When one F atom replacing one O atom in a-InGaZnO₄ (charge -1, as a fluoride ion, with two electrons trapped near it, with F bonded to Ga at 2.03 Å, In at 2.11 Å) is calculated with r2SCAN (remark: a learned potential made the glass; in a larger cell the conduction band may take its electrons), the highest harmonic wavenumber of the defect's atoms, with the host held is 394 cm-1 and the Bader charge of that F is -0.77 e.